First-principles data

compound; symmetry; case; method; remark; E_surf [J/m²]
Cd2Zn3S5(100) slab; C2; 17.6 Å thin film; PET-MAD-S 1.6 (machine-learned potential); -; 0.91
BaCoAuP(100) slab; P4/nmm; 5.7 Å thin film; r2SCAN meta-GGA; doubtful: it includes the strain energy of another functional's geometry; 0.96
lutetium polonide (LuPo); Fm-3m; (110) slab, 13.0 Å thin film; GGA-PBEsol; -; 0.56
LiSnAs; R-3m; (10-11) surface, 14.4 Å film; HSE06 hybrid DFT; doubtful: it includes the strain energy of another functional's geometry; 0.30